DFT results

A 2D sheet of FeCuCl4 was studied in DFT-PBEsol, where its density of states within about 0.2 eV of the Fermi level equals 0.527 states/eV per atom, its spin polarisation near the Fermi level equals -94.28 % and its largest spin moment on one atom equals 3.613 μB.

TiTaRu2 (space group P4/mmm) (on the lattice of TiWRu2) was studied in DFT-r2SCAN, where its density of states within about 0.2 eV of the Fermi level equals 0.744 states/eV per atom and its mean Fermi velocity equals 4.200 10⁵ m/s.

Within PW91, RuNbCN (space group P3m1, #156) is found to have a density of states within about 0.2 eV of the Fermi level of 0.642 states/eV per atom and a mean Fermi velocity of 2.993 10⁵ m/s.

Within DFT (LDA), AgInNF (space group P3m1) is found to have a density of states within about 0.2 eV of the Fermi level of 0.471 states/eV per atom and a mean Fermi velocity of 3.658 10⁵ m/s.